Task: estimate the SevenNet-l3i5 (machine-learned potential) result for KMo2AgC2 (space group P-6m2, hexagonal) (remark: without LO-TO splitting).
Answer: maximum zone-center phonon frequency (no LO-TO splitting) 601 1/cm

Experimentally, GaN (P63mc) has a band gap of 3.39 eV (300 K).
Q: What does HSE06 give for wurtzite GaN (space group P63mc)?
A: The calculated band-gap energy is 2.98 eV.

Q: What does PBE give for Sr2ZrRuO6 (space group C2/m, monoclinic) (+0.75% uniaxial strain along [100])?
A: The near-Fermi-level density of states (DOS, window half-width ≈ 0.2 eV) is 0.271 states/eV per atom, the spin polarization near EF is -98.34 %, the maximum spin magnetic moment on a single atom is 1.346 μB, the ΔE vs. the undeformed cell is 0.452 meV atom⁻¹ and the uniaxial tensile stress (negative in compression) is 1.409 GPa.

Q: What does LDA give for InB3N2P2 (space group P3m1) (remark: doubtful: it includes the strain energy of another functional's geometry)?
A: The formation energy per atom is 0.34 eV atom⁻¹.

Q: What does PBE give for Ta2O5 (space group Cmmm, orthorhombic) (remark: doubtful: it includes the strain energy of another functional's geometry)?
A: The relative total energy (I4/mmm phase taken as zero) is -110.9 meV atom⁻¹.

Q: What does PBE give for AlGaNAs (space group Pc, monoclinic)?
A: The formation energy per atom is -0.31 eV atom⁻¹.

Task: estimate the SevenNet-0 (machine-learned potential) result for ScCd2 (space group P6/mmm, hexagonal) (at 3 GPa).
Answer: V/N 21.3 Å3/atom

Q: What does PBE give for In4GaAlP6 (space group Pm, monoclinic) (+3% uniaxial strain along [100])?
A: The calculated Eg^dir is 0.628 eV.